First-principles data

Q: What does r2SCAN give for HfO8Te3 [Ia-3] (remark: has imaginary modes)?
A: The optical permittivity ε_opt is 4.27, the optical refractive index is 2.07, the birefringence Δn is 0.000, the reflectance R (hν < E_g) is 0.121, the α_el is 22.8 Å³ per formula unit and the largest ω_LO among the polar modes is 817 cm-1.

Q: What does HSE06 give for NaY(BH4)4 [C2221]?
A: The optical permittivity ε_opt is 2.30, the optical refractive index is 1.52, the birefringence Δn is 0.008, the reflectance R (hν < E_g) is 0.042 and the α_el is 17.1 Å³ per formula unit.